DFT results

- ordered K0.5Na0.5Si4 (space group P2/m, no. 10), compare: elements: DFT-LDA calculated band gap in LDA 0.18 eV
- chromium(III) arsenate (CrAsO4) (space group I41md, no. 109), compare: structure: DFT-LDA calculated band gap in LDA 0.00 eV
- double perovskite Na2LiAlH6, compare: elements: DFT-LDA calculated band gap in LDA 2.38 eV
- GdPtSn (space group F-43m, no. 216), compare: structure: DFT-LDA calculated band gap in LDA 0.00 eV
- K2Si4S9 (space group P1, no. 1), compare: mixture: DFT-LDA calculated band gap in LDA 2.29 eV
- Cs3CrO4F (space group I4/mcm, no. 140), compare: mixture: DFT-LDA calculated band gap in LDA 2.96 eV
- Na4SrSI4 (space group Pmmn, no. 59), compare: mixture: DFT-LDA calculated band gap in LDA 3.23 eV
- LiTi3O5 (space group Cm, no. 8), compare: mixture: DFT-LDA calculated band gap in LDA 0.00 eV
- Ta8HgSe (space group P4mm, no. 99), compare: mixture: DFT-LDA calculated band gap in LDA 0.00 eV
- Ba3Ge7S17 (space group P1, no. 1), compare: mixture: DFT-LDA calculated band gap in LDA 1.27 eV